First-principles data

Formula  Method  Remark  Interfacial work of separation [J/m^2]
R-3m YOF(01-12) covered by P4/mbm Mo3B2(100)  r2SCAN+rVV10  this method failed a lab check: work of separation  1.30
P4_2/mnm SnO2(101) covered by Pnma PtSi(011)  r2SCAN+rVV10  this method failed a lab check: work of separation  2.09